DFT results

[DFT-HSE06] Cu2Pt4Sc2B [I4/mmm, #139]: formation energy = -0.85 eV atom⁻¹
[r²SCAN+D3(BJ)] In3N2P [I-4m2]: near-Fermi-level density of states (DOS, window half-width ≈ 0.2 eV) = 0.122 states/eV per atom
[DFT-HSE06] In2Cu2Co [P3m1, #156], P = 16 GPa: lowest optical phonon frequency at Γ (imaginary shown as negative) = 92.64 cm-1
[DFT-PBEsol] Ag2NbZr3 [P4/mmm, #123], cell parameters taken from Zr3NbPd2: c-axis resistivity–mean free path product = 15.93 10⁻¹⁶ Ω m²